{"formula": "ScAgPb", "sg": "P6₃mc, no. 186", "xc": "r²SCAN", "cell volume per atom [Å^3/atom]": 22.6}
{"formula": "Ta₂N₃", "sg": "P4̄m2, no. 115", "case": "neutral Vac_N, N-rich", "xc": "r²SCAN", "E_f [eV]": 2.30}
{"formula": "Pr2Co2Si2I", "sg": "P-4m2", "xc": "r²SCAN", "elongation of the Wulff shape": 1}
{"formula": "zeolitic GaPO₄ (IZA code LAU) under 1 bar at 270 K", "case": "Kr alone", "xc": "Our DFT code (rVV10)", "migration barrier through the crystal [RT]": 5.67, "log10 of the Henry adsorption constant in mmol/(g bar)": 1.74}
{"formula": "Y₂TeS₂", "sg": "Immm, no. 71", "xc": "r²SCAN", "calculated density [g/cm³]": 4.05, "E_hull (compound itself excluded from the hull) [meV/atom]": 0, "atomization energy per atom [eV per atom]": 5.45}
{"formula": "Ti₃Cd₂C₂", "sg": "R3̄m, no. 166", "xc": "r²SCAN", "calculated density [g/cm³]": 6.48, "E_hull (compound itself excluded from the hull) [meV/atom]": -27, "atomization energy per atom [eV per atom]": 5.19, "D(EF) [per eV per atom]": 0.32}
{"formula": "aluminum-doped 4H-SiC with a doping concentration of 10^18.9 cm⁻³, grown at 1900 °C, an anion share of 1 and a hydrogen pressure of 10^−1 bar", "xc": "VASP (PBEsol with hybrid band edges)", "remark": "hydrogen from H2 or its compound with the anion, whichever gives it the lower chemical potential", "log10 p (cm^-3)": 16.56, "log₁₀ of the concentration of compensating charges in cm⁻³": 15.13, "supersaturation in energy terms [eV]": -0.797}
{"formula": "Cs₃B₂C₆(0001)", "sg": "R3̄m, no. 166", "case": "another cut", "xc": "r2SCAN+rVV10", "surface energy γ [J m-2]": 0.12}